Calculated properties

| Formula | Case | Functional | Remark | Adsorption energy prior to reaction, negative for binding [eV] | Energy change on going from the separated reactants to the separated products [eV] | Energy of reaction from isolated reactants to adsorbed products, before any product desorbs [eV] | Desorption energy of the gaseous product [eV] |
|---|---|---|---|---|---|---|---|
| Si(001)-(2×1)-H surface | reaction Si3H8(g) + H* → Si2H5* + SiH4(g) (exchange with a surface group; the molecule's Si atom gives one of its own H atoms to the leaving group, and takes the surface's) at a surface Ge atom next to Ge, 2.36 nm² supercell | ωB97M-V//r2SCAN+rVV10 with a CCSD(T) cluster correction | not checked against measurements | -0.62 | -0.63 | -0.89 | 0.26 |